| Compound | Case | Functional | Lowest Wiberg bond order from Ru to the ligand's phosphoryl O | Highest Wiberg bond order from Ru to the ligand's phosphoryl O | Wiberg bond index (WBI) of the Ru–water bond |
|---|---|---|---|---|---|
| aqueous [Ru(C2H6O7P2)(H2O)4]⁺ | octahedral, doublet, ligand bound by 2 phosphoryl O, protonated at alcohol O and phosphoryl O ×2; ligand, in any protonation state: 1-hydroxyethane-1,1-diphosphonate | ωB97M-V/SMD//B3LYP-D4 with no outer waters | 0.48 | 0.49 | 0.35 |